Simulation summary

Calculations on a Cl-on-O substitution adjacent to a C-on-Al substitution in corundum (Al₂O₃) (charge +2, atom: O with 1 C at 1.30 Å and 2 Al at 1.97 to 2.06 Å, 1.3 Å from the defect) with PBEsol ΔSCF on r²SCAN geometries (remark: such values missed their lab check) yield an O 1s binding energy shift with respect to the pristine bulk of 2.98 eV.
Calculations on a free-standing (100) slab of tetragonal (P42/nmc) Hf₀.₅Zr₀.₅O₂ with 8 cation layers (indexed using lattice parameters 3.6, 3.6 and 5.2 Å, alternating planes of hafnium and zirconium, uptake of 5 H₂O per 37 Å² cell on each face) with r²SCAN+rVV10 (remark: not checked against measurements; some molecules are loosely bound and turn easily; sensitive to the arrangement of H) yield an average bond length of 3-fold coordinated O at the surface with the lower vacuum level of 2.11 Å, a mean net Bader charge of O with 3 nearest-neighbor cations at the face with the lower E_vac of -1.32 e, an average bond length of OH bonded to 1 cation on the surface with the lower vacuum level of 2.06 Å, an average Bader charge q(OH) at sites with 1 nearest-neighbour cation on the face of lower vacuum level of -0.69 e, a mean d(cation–OH) for OH bonded to 2 cations on the face with lower E_vac of 2.21 Å and a ⟨q_Bader⟩ for OH coordinated by 2 cations on the lower-E_vac surface of -0.70 e.
With PBEsol + Landauer transport, we obtain for the superlattice intrinsic stacking fault on (1 1 1) with displacement vector 1/3[-1 -1 2] in L12 Al3Li (remark: the same calculation in r2SCAN missed its lab check on pure metals' clean boundaries) a resistance–area product (RA) of 0.330 fΩ m², a mean reflection coefficient for electrons of 23.3 % and a G/A (Landauer) of 0.7054 ×10¹⁵ S/m².
Calculations on a Sn-on-Ga substitution adjacent to a Li-on-Zn substitution in GaInO₄Zn [P2/m, No. 10] (cation-ordered structure, lowest-energy configuration for each charge state) with HSEsol (remark: not checked against measurements) yield a (+1/0) CTL above the VBM of 0.12 eV, a pressure coefficient of ε(+1/0) − EV of -18 meV/GPa and a pressure coefficient of EC − ε(+1/0) of 41 meV/GPa.